compound	space group	system	method	remark	result	observed
Ga3ZrO6	Pnnm	-	r2SCAN	-	net magnetization 0.00 Bohr magnetons per atom	-
SrY2O4	P-6	-	r2SCAN	-	density 5.31 g/cm3; formation energy with respect to competing phases 44 meV/atom; cohesive energy Ec 6.64 eV/atom	SrY2O4 (Pnma): density 5.28 g/cm³ (ceramic, 298 K, bulk density of sintered sample, 98.8% dense)
Be4As2S	I-4m2	-	diffusion Monte Carlo on cohesion (with LDA's fixed nodes, against r²SCAN+rVV10)	-	DMC correction to E_coh -0.37 eV/atom	-
CaCdTe2	P-421m	-	r2SCAN	-	formation energy -1.14 eV/atom	-
TiWS4	P2	-	r²SCAN+rVV10	the magnetic order is undecided	net magnetization 0.01 Bohr magnetons per atom	-
ScNiAg3Bi3	P3m1	-	r²SCAN+rVV10	-	mean atomic volume 24.8 Å³ per atom	-
Rh3SbTe5	Cm	-	r²SCAN+rVV10	-	density 8.35 g/cm3; formation energy with respect to competing phases 19 meV/atom; cohesive energy Ec 4.13 eV/atom; D(EF) 0.31 per eV per atom	-
VCuSi2	C2	-	r2SCAN	-	formation energy -0.32 eV/atom	-
NbV5In2	P-4m2	(112) surface	r2SCAN	-	work function 4.06 eV	-
VO (vanadium(II) oxide)	P2/c	-	r²SCAN+U	-	formation energy -2.10 eV/atom	VO (face-centred cubic, Fm-3m): formation enthalpy -431.8 kJ/mol, or -2.238 eV/atom (298 K)
SrCo5P3	Cmcm	(112) surface	r2SCAN	-	surface energy σ 1.65 J/m^2	-
Sm2CrNiSi4(102)	Pmmn	-	r2SCAN	-	work function 3.22 eV	-
MoMn4C2(011)	Cmcm	-	r2SCAN	-	surface energy σ 1.80 J/m^2	-
CuScO	P-3	-	r2SCAN	-	formation energy -2.10 eV/atom	-
Cu3FeGa2Rh2O9	P-6m2	-	r²SCAN+U	-	incompressibility 186 GPa	-
La2TbTiO6	Ibca	-	r²SCAN+U	4f moments left out; the magnetic order is undecided	net magnetization 0.00 Bohr magnetons per atom	-
NaInO2 (sodium indate)	R-3m	-	r2SCAN	-	net magnetization 0.00 Bohr magnetons per atom	-
Sr5GeAs2	Pnma	-	r2SCAN	-	mean atomic volume 34.0 Å³ per atom	-
ScGe3N5	P63/mmc	-	r2SCAN	-	formation energy -0.30 eV/atom	-
ZrMoO4	P21/c	-	r2SCAN	-	density 6.11 g/cm3; formation energy with respect to competing phases 50 meV/atom	-
KCuCl3 (potassium trichloridocuprate(II))	P42/mbc	-	r²SCAN+U	-	density 2.93 g/cm3; formation energy with respect to competing phases 27 meV/atom	KCuCl3 (monoclinic, P21/c): density 2.86 g/cm³
CuMnFeO4	P4122	-	PBE0	-	calculated band-gap energy 3.52 eV	-
PtC (platinum monocarbide)	P-1	-	r²SCAN+rVV10	-	density 14.35 g/cm3; formation energy with respect to competing phases 66 meV/atom; cohesive energy Ec 6.85 eV/atom; D(EF) 0.56 per eV per atom	-
Sb2O2(C2O4)	C2/m	-	r²SCAN+U+rVV10	-	net magnetization 0.00 Bohr magnetons per atom	-